DFT results

Co13Ga9 (space group C2/m) by r2SCAN => total magnetic moment per atom 0.7 Bohr magnetons per atom
elemental gadolinium (space group Cmme, orthorhombic) by r2SCAN => plasma frequency 2.46 eV, root-mean-square Fermi velocity 3.51 ×10⁵ m/s, ρλ 30.5 ×10⁻¹⁶ Ω m², lowest free-carrier plasma energy 1.70 eV, largest principal value of ω_p 3.07 eV, electrical resistivity times electron mean free path (ρ·λ) for transport along the best axis 20.9 ×10⁻¹⁶ Ω m²